First-principles data

magnesium sulfide (MgS) in P6_3mc, As(S) center (site 2 of 3), 1 in 24 by r2SCAN+rVV10 => calculated largest gap near EF 2.501 eV, calculated HOMO-LUMO gap 0.000 eV